Calculated properties

crystal & symmetry & theory & remark & result \\
\hline
Al2 Ge2 Tb1 & P$\bar{3}$m1 & r2SCAN & - & enthalpy of formation -0.50 eV per atom \\
Bi$_{4}$Se$_{3}$ (0001) [R$\bar{3}$m]/SiSe$_{2}$ (100) [Ibam] interface & - & r2SCAN+rVV10 & this method failed a lab check: work of separation & work per unit area to separate the interface into two free surfaces 0.157 J/m^2 \\
CaPtO$_{3}$ (110) [Cmcm]/HfO$_{2}$ (100) [P4$_{2}$/nmc] heterointerface & - & r2SCAN+rVV10 with HSE06 band edges & - & valence band offset (CaPtO$_{3}$ relative to HfO$_{2}$) 1.46 eV; conduction band offset (CaPtO$_{3}$ relative to HfO$_{2}$) -1.74 eV \\
Ta$_{2}$Se contact to 1L-MoS$_{2}$ & - & r2SCAN+rVV10 with HSE06 band edges & this method failed a lab check: a barrier's change between two contacts, against spectra & φ$_{Bn}$ 0.167 eV; φ$_{Bp}$ 1.91 eV \\
Ti$_{3}$Al (10$\bar{1}$0) [P6$_{3}$/mmc] contact on KCl (100) [Fm$\bar{3}$m] & - & r2SCAN+rVV10 with HSE06 band edges & this method failed a lab check: a barrier's change between two metals on one substrate & φ$_{Bn}$ 0.587 eV; φ$_{Bp}$ 6.01 eV \\
1L-CF/1L-HfNI & - & r2SCAN+rVV10 & - & adhesion energy 14.2 meV/Å²; van der Waals gap 3.25 Å \\
P63/mmc Er(10-10) on I4/mmm Ba2ZrS4(001), fit 2 & - & r2SCAN+rVV10 & this method failed a lab check: work of separation & work per unit area to separate the interface into two free surfaces 1.34 J/m^2 \\
Al (100) [Fm$\bar{3}$m]/Li$_{3}$TaO$_{4}$ (001) [C2/c] interface & - & r2SCAN+rVV10 & - & shortest distance across the interface 1.82 Å; interface dipole 1.20 eV \\
ZrSi$_{2}$ (001) [Cmcm]/Y$_{2}$O$_{3}$ (110) [Ia$\bar{3}$] interface & - & r2SCAN+rVV10 & - & shortest distance across the interface 1.78 Å; interface dipole 2.58 eV \\
Pt (110) [Fm$\bar{3}$m]/CuBr (110) [F$\bar{4}$3m] interface & - & r2SCAN+rVV10 & - & shortest distance across the interface 2.47 Å; interface dipole 0.475 eV \\
Ni (100) contact to 1L-WSe$_{2}$ & - & r2SCAN+rVV10 with HSE06 band edges & this method failed a lab check: a barrier's change between two contacts, against spectra & φ$_{Bn}$ 0.846 eV; φ$_{Bp}$ 0.903 eV \\
SrTl (110) [Pm$\bar{3}$m]/ZrO$_{2}$ (110) [Pca2$_{1}$] interface & - & r2SCAN+rVV10 & this method failed a lab check: work of separation & work per unit area to separate the interface into two free surfaces 1.32 J/m^2 \\
Zr2Zn2Al & Cmmm & r2SCAN & - & density ρ 6.34 g/cm³; energy above the lowest-energy combination of other phases 20 meV/atom; cohesive energy 4.01 eV per atom; DOS(E$_{F}$) 0.43 per eV per atom \\
P4/mmm CoPt(001) on Fd-3m ZnGa2O4(100) & - & r2SCAN+rVV10 & - & shortest distance across the interface 1.86 Å; interface dipole -0.926 eV \\
LaNi$_{2}$ (100) [Fd$\bar{3}$m]/HfO$_{2}$ (100) [Pca2$_{1}$] interface & - & r2SCAN+rVV10 & this method failed a lab check: work of separation & work per unit area to separate the interface into two free surfaces 2.00 J/m^2 \\
AuSn (10$\bar{1}$0) [P6$_{3}$/mmc]/NiO (100) [Fm$\bar{3}$m] interface & - & r2SCAN+rVV10 & - & shortest distance across the interface 2.17 Å; interface dipole 0.453 eV \\
ZrN (100) [Fm$\bar{3}$m]/BaGeO$_{3}$ (001) [P2$_{1}$2$_{1}$2$_{1}$] interface & - & r2SCAN+rVV10 & this method failed a lab check: work of separation & work per unit area to separate the interface into two free surfaces 0.780 J/m^2 \\
C (100) [Fd$\bar{3}$m]/GaAs (100) [F$\bar{4}$3m] interface & - & r2SCAN+rVV10 & - & shortest distance across the interface 2.01 Å \\
O4 Sc4 Se3 & Amm2 & DD-RSH-CAM with spin-orbit coupling & - & calculated minimum direct energy gap less the fundamental gap with the dielectric-dependent range-separated hybrid DD-RSH-CAM 0.00 eV \\
CaAg (010) [Cmcm]/AlF$_{3}$ (01$\bar{1}$2) [R$\bar{3}$c] interface, fit 2 & - & r2SCAN+rVV10 & - & shortest distance across the interface 2.16 Å; interface dipole -1.98 eV \\
MgF$_{2}$ (101) [P4$_{2}$/mnm]/Ca$_{5}$P$_{3}$O$_{12}$F (10$\bar{1}$1) [P6$_{3}$/m] heterointerface & - & r2SCAN+rVV10 with HSE06 band edges & - & valence band offset (MgF$_{2}$ relative to Ca$_{5}$P$_{3}$O$_{12}$F) -2.16 eV; conduction band offset (MgF$_{2}$ relative to Ca$_{5}$P$_{3}$O$_{12}$F) -0.0766 eV \\
CdP$_{2}$ (100) [Pna2$_{1}$]/TaON (100) [P2$_{1}$/c] interface & - & r2SCAN+rVV10 & - & work per unit area to separate the interface into two free surfaces 0.837 J/m^2; shortest distance across the interface 2.35 Å; interface dipole -0.354 eV \\
NbGa$_{3}$ (001) [I4/mmm]/PtO$_{2}$ (100) [Pnnm] interface & - & r2SCAN+rVV10 & this method failed a lab check: work of separation & work per unit area to separate the interface into two free surfaces 3.92 J/m^2 \\
PbSe (110) [Fm$\bar{3}$m]/LaLuO$_{3}$ (001) [Pnma] heterointerface & - & r2SCAN+rVV10 with HSE06 band edges & - & valence band offset (PbSe relative to LaLuO$_{3}$) 2.01 eV; conduction band offset (PbSe relative to LaLuO$_{3}$) -4.24 eV \\
In0.375Ga0.625As0.9375Sb0.0625/AlAs0.6875Sb0.3125 on InAs0.6875P0.3125(110) & - & HSE06 + spin-orbit coupling & - & conduction band offset (AlAs$_{0.6875}$Sb$_{0.3125}$ relative to In$_{0.375}$Ga$_{0.625}$As$_{0.9375}$Sb$_{0.0625}$) 1.11 eV; valence band offset (In$_{0.375}$Ga$_{0.625}$As$_{0.9375}$Sb$_{0.0625}$ relative to AlAs$_{0.6875}$Sb$_{0.3125}$) 0.189 eV; calculated E$_{g}$(In$_{0.375}$Ga$_{0.625}$As$_{0.9375}$Sb$_{0.0625}$) 0.131 eV; calculated E$_{g}$(AlAs$_{0.6875}$Sb$_{0.3125}$) 1.43 eV \\
GaN–a-Zr$_{0.6}$Ti$_{0.4}$O$_{2}$ interface & - & r2SCAN & a learned potential made the glass & insulator density 4.58 g/cm³; insulator's high-frequency relative permittivity ε$_{∞}$ 4.68 \\
TaTe$_{2}$ (20$\bar{1}$) [C2/m]/LaNbO$_{4}$ (22$\bar{1}$) [C2/c] interface & - & r2SCAN+rVV10 & - & shortest distance across the interface 2.61 Å; interface dipole -0.0625 eV \\
two-layer CrSe$_{2}$ & - & r2SCAN+rVV10 & - & normal interface stiffness (K$_{nn}$) 77.6 GPa/nm; shear-mode force constant per unit area 32.3 GPa/nm; interlayer gap d$_{gap}$ (nucleus to nucleus) 2.83 Å \\
ordered In$_{0.25}$Al$_{0.75}$Sb & P$\bar{4}$3m & HSE06 & - & calculated band gap 1.51 eV \\
Ni2PtSi & I4/mcm & r2SCAN & - & enthalpy of formation -0.49 eV per atom \\
Sb$_{3}$Y electrode on a-HfO$_{2}$ & - & r2SCAN & a learned potential made the glass; this method failed a lab check: effective work function on HfO₂ & effective gate work function φ$_{m}$,eff 3.88 eV \\
P-3m1 Ta2C(0001) on P-3m1 BaMg2Sb2(0001) & - & r2SCAN+rVV10 & this method failed a lab check: work of separation & work per unit area to separate the interface into two free surfaces 2.12 J/m^2 \\